Computed values

Compound, Space group, System, Method, Remark, Result
Hf₃CN₂, "I4/mmm, tetragonal", "neutral O at an interstitial site, 30-atom cell", r2SCAN+D3(BJ), -, "near-Fermi-level density of states (DOS, window half-width ≈ 0.4 eV) 0.195 states/eV per atom"
Sb₄S₃Te₃, "Cm, monoclinic", -, PBE+D3(BJ), doubtful: the gap is so narrow that the bands may be inverted, average electron effective mass 0.19 mₑ
CdZn₂S₂Se, "P3m1, trigonal", "(112̄0) surface, 3.9 Å film", vdW-DF, doubtful: it includes the strain energy of another functional's geometry, surface energy σ 0.33 J m-2
ZrSSe, "P3m1, trigonal", "two-dimensional (2D) nanosheet, 1 layer", HSE06@PBE, -, CBM depth below vacuum 4.66 eV
Cs₂PtC₂, "P3̄m1, trigonal", "(112̄0) surface, 8.4 Å film", HSE06@PBE, -, calculated lowest direct band-gap energy E_dir 1.648 eV
MoN, "P6₃/mmc, hexagonal", "O-on-N substitution, 25% O", GGA-PBEsol, -, cell length a 2.815 Å; lattice constant c 11.61 Å; avg. dopant–NN distance (6 neighbors) 2.273 Å; change in cell volume per atom 1.489 %
CdBiS₂Br, "C2/m, monoclinic", -, MACE-MPA-0 (machine-learned potential), -, enthalpy of formation -0.63 eV/atom
BiSb₃Te₆, "Pm, monoclinic", "two-dimensional (2D) nanosheet, 1 layer", LAK, doubtful: it includes the strain energy of another functional's geometry, enthalpy of formation -0.02 eV/atom
Y₇ScIn₄N₁₂, "I4/mmm, tetragonal", -, r2SCAN meta-GGA, -, volume per atom 13.8 Å^3/atom
Ni₆GeSi, "P4/mmm, tetragonal", "neutral Ni-on-Ge antisite defect, 32-atom cell, from the pure elements", PET-OMat-S (machine-learned potential), -, defect formation enthalpy ΔH_f 1.54 eV
CdHgZn₂S₄, "P3m1, trigonal", "neutral Hg vacancy, 32-atom cell, from the pure elements", PET-OMat-S (machine-learned potential), -, defect formation enthalpy ΔH_f 2.10 eV
GaAlP₂, "R3m, rhombohedral", "(112̄0) surface, 3.9 Å film", RPBE, doubtful: it includes the strain energy of another functional's geometry, surface energy σ 0.54 J m-2